DFT results

Crystal & Symmetry & Theory & Result \\
\hline
TlNbO4 & P2/c & r2SCAN meta-GGA & V/N 12.8 Å³ per atom \\
AgZnInTe$_3$ & Cm & HSE06 hybrid DFT & calculated direct gap E$_g$^dir 1.01 eV \\
La6WO12 & R-3 & r2SCAN meta-GGA & r2SCAN Boltzmann-transport lattice thermal conductivity κ$_l$ along the best-conducting direction at 300 K 4.44 W/m-K \\
Sc$_2$TiO$_5$ & Cmc2$_1$ & the Bethe-Salpeter equation for an X-ray absorption spectrum (on r²SCAN's bands) & BSE absorption cross-section at the first O K-edge peak 1.68 Mb \\
sillenite-type Bi$_{12}$AlO$_{20}$ & - & r²SCAN, intrinsic part, bands filled at 300 K & r2SCAN spin Hall conductivity with spin polarization parallel to the spin current 39 ħ/e S/cm; intrinsic spin Hall conductivity calculated with r²SCAN 53 ħ/e S/cm \\
CaMn$_2$F$_{10}$ & C2 & HSE06 hybrid DFT & birefringence Δn (λ = 193 nm, HSE06 bands) 0.968; HSE06 refractive index at 193 nm 2.04 \\
GdTa$_3$O$_9$ & P2$_1$/m & r2SCAN meta-GGA & V/N 12.6 Å³ per atom \\
Y4O & C2/c & r2SCAN meta-GGA & bulk elastic modulus 45 GPa \\